Task: estimate the HSE06 result for the boron-lithium pair (BGa–LiGa) in GaN (gallium nitride) (total magnetization (μB): 1 for q = -1, 0 for q = -2) (remark: such values missed their lab check).
Answer: relaxation energy in charge state -1, from the equilibrium geometry of charge state -2 0.71 eV, mean number of phonons emitted (Huang–Rhys factor) on relaxing in charge state -1 from the charge -2 geometry 15, effective phonon frequency ħΩ for charge state -1 in the -1/-2 configuration coordinate diagram 42 meV, relaxation energy in charge state -2, from the equilibrium geometry of charge state -1 0.86 eV, mean number of phonons emitted (Huang–Rhys factor) on relaxing in charge state -2 from the charge -1 geometry 16 and effective phonon frequency ħΩ for charge state -2 in the -1/-2 configuration coordinate diagram 48 meV